reaction Ru(Me-amd)2(CO)2* → Ru(Me-amd)2(CO)* + CO* on Ru(10-15) precovered with 5.9 Si per nm², 1.69 nm² cell, Me-amd: N,N'-dimethylacetamidinate
functional: harmonic transition-state theory on rev-vdW-DF2
remark: this method missed its lab check on clean surfaces' barriers; an adsorbed state may be short-lived; no saddle, as the path falls straight to the products; may be too fast, as any rise to the separated fragments isn't counted
log10 of the forward rate constant in s⁻¹ (200 °C): 12.6
log10 of the forward rate constant in s⁻¹ (300 °C): 12.6
log10 of the forward rate constant in s⁻¹ (400 °C): 12.6

the reaction Zn(C2H5)2* → Zn(C2H5)* + C2H5* on Ir(111) precovered with 6.8 Cl per nm², 1.03 nm² cell
functional: harmonic transition-state theory on RPBE//rev-vdW-DF2
remark: an adsorbed state may be short-lived; it may split as it lands; the saddle is mainly another motion than the bond's breaking; may be too fast, as any rise to the separated fragments isn't counted; the reactant is unbound in this method, so this means little
log10 of the forward rate constant in s⁻¹ (200 °C): 10.9
log10 of the forward rate constant in s⁻¹ (300 °C): 11.1
log10 of the forward rate constant in s⁻¹ (400 °C): 11.3

the reaction CF* → C* + F* on Rh(100)
functional: harmonic transition-state theory on RPBE//rev-vdW-DF2
log10 of the forward rate constant in s⁻¹ (200 °C): 3.0
log10 of the forward rate constant in s⁻¹ (300 °C): 4.8
log10 of the forward rate constant in s⁻¹ (400 °C): 6.1
log10 of the backward rate constant in s⁻¹ (300 °C, per site at unit coverages): 1.8

the reaction Mo((CH3)3CN)2Cl2* → Mo(CH3C(CH2)(CH3)N)((CH3)3CN)Cl2* + H* on Mo(110) precovered with 11.4 H per nm², 1.75 nm² cell
functional: harmonic transition-state theory on RPBE//rev-vdW-DF2
remark: may be too fast, as any rise to the separated fragments isn't counted
log10 of the forward rate constant in s⁻¹ (200 °C): 3.1
log10 of the forward rate constant in s⁻¹ (300 °C): 4.7
log10 of the forward rate constant in s⁻¹ (400 °C): 5.9
log10 of the reaction probability per collision from the gas (300 °C, if the layer doesn't block it): -8.9

CH3N(CH3)CH2CHNCH(a) → N(CH3)2(a) + CH2CHNCH(a) at the Al-terminated NiAl(100) surface
functional: harmonic transition-state theory on r²SCAN+rVV10//rev-vdW-DF2
remark: the same calculation in rev-vdW-DF2 missed its lab check on barriers
log10 of the forward rate constant in s⁻¹ (200 °C): 5.9
log10 of the forward rate constant in s⁻¹ (300 °C): 7.3
log10 of the forward rate constant in s⁻¹ (400 °C): 8.3
log10 of the backward rate constant in s⁻¹ (300 °C, per site at unit coverages): -0.2

transfer of a N(CH3)2 ligand from adsorbed Al(N(CH3)2)2(EtCp) to the Al-terminated RuAl(100) surface, leaving Al(N(CH3)2)(EtCp)*
functional: harmonic transition-state theory on RPBE//rev-vdW-DF2
remark: an adsorbate's ring lies on the surface, and has nearly left its metal
log10 of the forward rate constant in s⁻¹ (200 °C): 6.6
log10 of the forward rate constant in s⁻¹ (300 °C): 7.8
log10 of the forward rate constant in s⁻¹ (400 °C): 8.7